DFT results

| formula | symmetry | system | method | remark | result |
|---|---|---|---|---|---|
| hexagonal SrNiO3 | P63/mmc, No. 194 | at 6 GPa | vdW-DF | - | directionally averaged hole effective mass (harmonic mean) 3.500 m0 |
| CsTlSe | P4/nmm | - | SCAN | doubtful | directionally averaged hole effective mass (harmonic mean) 1.461 m0 |
| Rb2InBiBr6 | R3 | - | r²SCAN | - | directionally averaged hole effective mass (harmonic mean) 0.233 m0 |
| orthorhombic LuTaO4 | Cmc21, No. 36 | +1% uniaxial strain along [001] | TASK | - | directionally averaged hole effective mass (harmonic mean) 1.833 m0 |
| rhombohedral SrAl2PbO6 | R32, No. 155 | - | r²SCAN | doubtful: the gap is so narrow that the bands may be inverted | directionally averaged hole effective mass (harmonic mean) 1.804 m0 |
| triclinic Na2Ba2UO2S4 | P-1, No. 2 | - | GGA-PBEsol | - | directionally averaged hole effective mass (harmonic mean) 1.619 m0 |
| triclinic BaAuF5 | P-1, No. 2 | - | rVV10 | doubtful | directionally averaged hole effective mass (harmonic mean) 1.060 m0 |
| monoclinic C10H8N2S2 | P21/c, No. 14 | at 1 GPa | r2SCAN+D3(BJ)-ATM | - | directionally averaged hole effective mass (harmonic mean) 1.160 m0 |
| Sc2MgGeO5 | P3m1 | - | r2SCAN+rVV10 | - | directionally averaged hole effective mass (harmonic mean) 3.571 m0; median photon energy of the optical transitions 6.938 eV |
| orthorhombic PbCd4Se5 | Imm2, No. 44 | - | DFT-LDA | - | directionally averaged hole effective mass (harmonic mean) 2.152 m0 |
| C14H9I | Pnma | at 1.5 GPa | vdW-DF2 | doubtful | directionally averaged hole effective mass (harmonic mean) 2.290 m0 |
| monoclinic K2Li2HfTe4 | C2/m, No. 12 | - | HISS | doubtful | directionally averaged hole effective mass (harmonic mean) 0.431 m0 |
| monoclinic GeTiO4 | C2, No. 5 | - | GGA-PBEsol | doubtful | directionally averaged hole effective mass (harmonic mean) 2.847 m0 |
| monoclinic YAlN2 | C2/m, No. 12 | - | DFT-LDA | - | directionally averaged hole effective mass (harmonic mean) 0.381 m0 |
| tetragonal ordered Cd0.4Zn0.6Se | I-4m2, No. 119 | +3.6% biaxial strain in the (001) plane, other dimensions held | r²SCAN | - | directionally averaged hole effective mass (harmonic mean) 0.259 m0; E_strain 23.51 meV/atom; average of the two in-plane principal stresses (tension taken as positive) 3.866 GPa |
| rhombohedral TiRuO3 | R3c, No. 161 | - | PBEsol+U | - | directionally averaged hole effective mass (harmonic mean) 1.136 m0 |